Mn6ZnGaSn4 (space group P6/mmm) by rMS-RPBEl → density of states N(E) averaged over approximately EF ± 0.4 eV 0.646 states/eV per atom, electron spin polarization in an energy window around EF -44.53 %, maximum atom-resolved spin moment 2.847 μB
V2W (space group Fd-3m) by PBEsol → lowest ω_opt(Γ) (< 0 if imaginary) 150.7 cm-1
Pd2V (space group Immm), ε_[001] = -0.8%, uniaxial by AM05 → density of states N(E) averaged over approximately EF ± 0.2 eV 0.819 states/eV per atom, mean magnitude of the group velocity on the Fermi surface 4.064 10⁵ m/s, energy difference ΔE with respect to the unstrained lattice 0.653 meV atom⁻¹, uniaxial stress (tension positive) -1.845 GPa
PbSnSSe (space group R3m), +2.4% biaxial strain in the (0001) plane by PET-OMat-S (machine-learned potential) → atomic volume 28.0 Å³/atom